Simulation summary

a calculation of effective masses (r2SCAN on HSE06's structure, without spin-orbit coupling) predicts that monoclinic ZnInGaO4 in P2/m has a m_h* along the lightest direction of 1.08 m0, a hole effective mass in the heaviest direction of 6.93 m0, a splitting between the top two valence bands at the VBM of 0.71 eV, a minimum CB to CB+1 separation ΔE_min around the CBM of 2.96 eV and a minimum VB1–VB2 splitting over states near the VBM of 0.39 eV.
a calculation of effective masses (r2SCAN on HSE06's structure, without spin-orbit coupling) gives rhombohedral LiZn2ScO4 in R-3m a m_h* along the lightest direction of 1.55 m0, a hole effective mass in the heaviest direction of 12.01 m0, a splitting between the top two valence bands at the VBM of 0.00 eV, a minimum CB to CB+1 separation ΔE_min around the CBM of 1.03 eV and a minimum VB1–VB2 splitting over states near the VBM of 0.00 eV.
a calculation of effective masses (r2SCAN on HSE06+D3's structure, without spin-orbit coupling) predicts that monoclinic In3AsSe2S in Cm has a m_h* along the lightest direction of 0.19 m0, a hole effective mass in the heaviest direction of 2.58 m0, a splitting between the top two valence bands at the VBM of 0.63 eV, a minimum CB to CB+1 separation ΔE_min around the CBM of 1.24 eV and a minimum VB1–VB2 splitting over states near the VBM of 0.26 eV.
a calculation of effective masses (r2SCAN on HSE06+D3's structure, without spin-orbit coupling) predicts that CuTe2Br in P21/c has a m_h* along the lightest direction of 1.20 m0, a hole effective mass in the heaviest direction of 2.30 m0, a splitting between the top two valence bands at the VBM of 0.27 eV, a minimum CB to CB+1 separation ΔE_min around the CBM of 0.12 eV and a minimum VB1–VB2 splitting over states near the VBM of 0.00 eV.
a calculation of effective masses (r2SCAN on HSE06's structure, without spin-orbit coupling) predicts that monoclinic Mg3Ga2O6 in C2/m has a m_h* along the lightest direction of 0.77 m0, a hole effective mass in the heaviest direction of 44.48 m0, a splitting between the top two valence bands at the VBM of 0.44 eV, a minimum CB to CB+1 separation ΔE_min around the CBM of 3.54 eV and a minimum VB1–VB2 splitting over states near the VBM of 0.16 eV.
a calculation of effective masses (r2SCAN on HSE06's structure, without spin-orbit coupling) predicts that tetragonal Ba3Sn2O7 in I4/mmm has a m_h* along the lightest direction of 2.44 m0, a hole effective mass in the heaviest direction of 4.30 m0, a splitting between the top two valence bands at the VBM of 0.37 eV, a minimum CB to CB+1 separation ΔE_min around the CBM of 1.74 eV, a minimum VB1–VB2 splitting over states near the VBM of 0.00 eV and an abs(E_c↑ − E_c↓) of 0.00 eV.
a calculation of effective masses (r2SCAN on HSE06+D3's structure, without spin-orbit coupling) gives orthorhombic InTeI in Cmc21 a m_h* along the lightest direction of 0.36 m0, a hole effective mass in the heaviest direction of 0.98 m0, a splitting between the top two valence bands at the VBM of 0.14 eV, a minimum CB to CB+1 separation ΔE_min around the CBM of 0.57 eV and a minimum VB1–VB2 splitting over states near the VBM of 0.05 eV.
a calculation of effective masses (r2SCAN on HSE06+D3's structure, without spin-orbit coupling) predicts that monoclinic Lu2Br2Cl in C2/m has a m_h* along the lightest direction of 2.96 m0, a splitting between the top two valence bands at the VBM of 0.61 eV, a minimum CB to CB+1 separation ΔE_min around the CBM of 0.05 eV and a minimum VB1–VB2 splitting over states near the VBM of 0.32 eV.
a calculation of effective masses (r2SCAN on HSE06's structure, without spin-orbit coupling) predicts that cubic SrGa2O4 in Fd-3m has a m_h* along the lightest direction of 3.80 m0, a hole effective mass in the heaviest direction of 3.80 m0, a splitting between the top two valence bands at the VBM of 0.00 eV, a minimum vertical separation between the two lowest conduction bands near the CBM (r2SCAN) of 3.45 eV and a minimum VB1–VB2 splitting over states near the VBM of 0.00 eV.
a calculation of effective masses (r2SCAN on HSE06's structure, without spin-orbit coupling) gives ZnSb2O6 in P-31m a m_h* along the lightest direction of 1.44 m0, a hole effective mass in the heaviest direction of 11.62 m0, a splitting between the top two valence bands at the VBM of 0.57 eV, a minimum CB to CB+1 separation ΔE_min around the CBM of 4.09 eV and a minimum VB1–VB2 splitting over states near the VBM of 0.19 eV.
a calculation of effective masses (r2SCAN on HSE06's structure, without spin-orbit coupling) gives orthorhombic Pb2MgO5 in Cmcm a m_h* along the lightest direction of 0.72 m0, a hole effective mass in the heaviest direction of 10.28 m0, a splitting between the top two valence bands at the VBM of 0.13 eV, a minimum CB to CB+1 separation ΔE_min around the CBM of 1.91 eV, a minimum VB1–VB2 splitting over states near the VBM of 0.03 eV and a direction-averaged effective mass of electrons or holes, whichever is heavier (r2SCAN) of 1.48 m0.
a calculation of effective masses (r2SCAN on HSE06's structure, without spin-orbit coupling) gives antifluorite Li2O a m_h* along the lightest direction of 2.17 m0, a hole effective mass in the heaviest direction of 2.17 m0, a splitting between the top two valence bands at the VBM of 0.00 eV, a minimum CB to CB+1 separation ΔE_min around the CBM of 5.00 eV and a minimum VB1–VB2 splitting over states near the VBM of 0.00 eV.
a calculation of effective masses (r2SCAN on HSE06's structure, without spin-orbit coupling) predicts that ZnInPS in Pmn21 has a m_h* along the lightest direction of 0.17 m0, a hole effective mass in the heaviest direction of 15.46 m0, a splitting between the top two valence bands at the VBM of 0.95 eV, a minimum CB to CB+1 separation ΔE_min around the CBM of 0.85 eV, a minimum VB1–VB2 splitting over states near the VBM of 0.25 eV and a direction-averaged effective mass of electrons or holes, whichever is heavier (r2SCAN) of 0.42 m0.
a calculation of effective masses (r2SCAN on HSE06's structure, without spin-orbit coupling) predicts that antifluorite Mg2Si has a m_h* along the lightest direction of 0.38 m0, a hole effective mass in the heaviest direction of 0.38 m0, a splitting between the top two valence bands at the VBM of 0.00 eV, a minimum CB to CB+1 separation ΔE_min around the CBM of 0.28 eV, a minimum VB1–VB2 splitting over states near the VBM of 0.00 eV and an abs(E_c↑ − E_c↓) of 0.00 eV. As measured, it has a hole mass of 0.9 m_e (antifluorite).
a calculation of effective masses (r2SCAN on HSE06's structure, without spin-orbit coupling) gives CaPbTeO6 in P312 a m_h* along the lightest direction of 5.62 m0, a hole effective mass in the heaviest direction of 6.77 m0, a splitting between the top two valence bands at the VBM of 0.29 eV, a minimum CB to CB+1 separation ΔE_min around the CBM of 2.88 eV and a minimum VB1–VB2 splitting over states near the VBM of 0.07 eV.
a calculation of effective masses (r2SCAN on HSE06's structure, without spin-orbit coupling) predicts that orthorhombic CsYZnTe3 in Cmcm has a m_h* along the lightest direction of 0.21 m0, a hole effective mass in the heaviest direction of 3.97 m0, a DOS effective mass m_d* for holes of 0.89 m0, a smallest vertical energy distance from the hole band to the next band near the VB edge of 0.11 eV and a minimum VB1–VB2 splitting over states near the VBM of 0.05 eV.